At the r2SCAN level, the Ga2Pt2Rh (10-11) surface (No. 164) (8.8-Å-thick slab) shows a density of states within about 0.2 eV of the Fermi level of 0.470 states/eV per atom.
According to HSE06, a neutral Te-on-S antisite in Pb2SnS2Te (P-3m1) (24-atom cell) has a mean outward shift of the defect site's first shell of neighbours of 0.144 Å and a largest shift of a host atom of 0.205 Å.
According to SOGGA11, VTi2HfO8 (No. 8) has a largest spin moment on one atom of 0.910 μB.
At the HSE06 level, arsenopyrite-type rhodium diphosphide (No. 14) (remark: doubtful: it includes the strain energy of another functional's geometry) shows an energy of formation of -0.86 eV/atom.
At the PBEsol level, the (100) surface of SrO2 (Immm) (18.9 Å film) shows an ionization energy of 3.28 eV.
According to optB88-vdW+U, Zn2Ca2SO3 (No. 25) (remark: doubtful: it includes the strain energy of another functional's geometry) has an energy of mixing from CaZnO2 and CaZnS2 in the Pmmn structure of 171.3 meV/atom.
At the r2SCAN level, the double perovskite NiMnLa2O6 (010) surface (No. 14) (10.8-Å-thick slab) shows a surface energy of 1.43 J/m2.
According to r2SCAN, zirconium on the titanium site in titanium diboride (No. 164) (substitution level 1/18) has a substitution energy of 0.71 eV.
At the r2SCAN level, neutral antisite cadmium on the magnesium sublattice in Cd2Mg2S3Te (No. 65) (cell size N_atoms = 32) shows a mean outward shift of the defect site's first shell of neighbours of 0.055 Å and a largest shift of a host atom of 0.071 Å.
According to HSE06, rhenium on the lutetium site in fergusonite lutetium tantalate (No. 15) (12.5% Re substitution) has a calculated widest gap near the Fermi level of 2.353 eV, a calculated gap between filled and empty levels of 1.703 eV and a net spin moment of the cell of 2 μB.
At the LDA level, zinc on the aluminum site (next to 10 Al) in Al11MnLa (No. 2) (substitution level 1/22) shows a density of states within about 0.4 eV of the Fermi level of 0.452 states/eV per atom.
At the r²SCAN+D3(BJ)+SOC level, a neutral missing aluminum atom in AlHfSr2O6 (No. 225) (40-atom supercell, referenced to the pure elements) shows a defect formation energy of 14.86 eV.
At the HSE06 level, a neutral Ta vacancy (5-fold site) in Sc2Ta3C4 (C2/m) (27-atom cell) shows a density of states within about 0.4 eV of the Fermi level of 0.238 states/eV per atom.
At the PBEsol level, a neutral missing titanium atom in Nb2TiAs (No. 1) (cell size N_atoms = 32) (remark: doubtful: it relaxed to a cell whose proportions differ from the given one's by over 8%) shows a density of states within about 0.4 eV of the Fermi level of 0.846 states/eV per atom.
At the r²SCAN+SOC level, the molybdenum (001) surface (No. 223) (10.6-Å-thick slab) shows a work function of 4.11 eV. In experiments on Mo (Im-3m), the work function is 4.4 eV (single crystal, (001) face).
According to LDA, the (110) surface of Sc2NiGa (P4/mmm) (6.8 Å film) (remark: doubtful: it includes the strain energy of another functional's geometry) has a surface energy of 1.56 J/m2.